Compound	Symmetry	Case	Theory	Highest power factor over relaxation time (300 K) [×10¹⁰ W/(m K² s)]	Highest power factor over relaxation time (600 K) [×10¹⁰ W/(m K² s)]	Highest power factor over relaxation time (900 K) [×10¹⁰ W/(m K² s)]
In2BP3O12	P63/m	conduction electrons	HSE06 + SOC	3.1	8.4	15